Calculated properties

amorphous InGaZnO4 of low density (4.75 g/cm³), Ga atom (neighbours O at 1.83, 1.89 and 1.96 Å; H at 1.57 Å; nearest metal Ga at 3.00 Å; 1.57 Å from the defect) at an O vacancy holding two H (charge +2; as one H on metal and a hydroxyl; the missing O was bonded to 1 Ga and 2 Zn; nearest metals Ga at 1.8 Å, Zn at 2.5 Å, Zn at 2.8 Å, In at 3.1 Å and Ga at 3.7 Å); HSE06 on r2SCAN geometries (remark: such values missed their lab check; a learned potential made the glass); quadrupole coupling C_Q of ⁷¹Ga 33.1 MHz; field-gradient asymmetry η 0.71